formula; symmetry; case; method; remark; conduction-band effective mass [m₀]; observed
monoclinic zirconium oxide; P21/c; +2.25% shear, axes [100] and [010]; DFT (PBEsol); -; 1.42; -
Cs2ScAgCl6; Fm-3m; -; hybrid DFT (HSE06); -; 0.57; -
ZrSn2S2Se4; Cm; -; r²SCAN+D3(BJ); -; 0.84; -
monoclinic HfZrSn2O8; Pm; -; DFT (r2SCAN); -; 0.50; -
SnSeO; P31; -1% biaxial strain in the (0001) plane; DFT (LDA); -; 0.26; -
trigonal Ga2TeSe; P3m1; -; BEEF-vdW; -; 0.12; -
rhombohedral C3H12AlN; R3m; at a pressure of 3 GPa; DFT (LDA); -; 1.79; -
tetragonal mercury(II) sulfide; I-4m2; -; HSE03; doubtful: the gap is so narrow that the bands may be inverted; 0.02; HgS (sphalerite, F-43m): electron mass = 0.045 m_e
monoclinic zirconium orthogermanate; Cm; in the unit cell of TiGeO4; DFT (PBEsol); doubtful: two programs disagree under PBEsol; 0.62; -
monoclinic As4Se5; P21/m; -; r²SCAN+D3(BJ); -; 0.52; -
orthorhombic V2MoO8; Cmm2; +0.75% strain applied along the [100] axis; DFT (PBEsol); -; 0.89; -
hexagonal Mg3S2Te; P63mc; -; MGGAC; -; 0.30; -